With harmonic transition-state theory on r2SCAN+rVV10//rev-vdW-DF2, we obtain for bond scission in adsorbed H2O2 to give 2 OH* on Mo(110) (remark: the same calculation in rev-vdW-DF2 missed its lab check on barriers; no saddle, as the path falls straight to the products; a reactant or product has no intact minimum) a 300 °C reverse rate constant per site at unit coverages, log10(k/s⁻¹) of -36.2.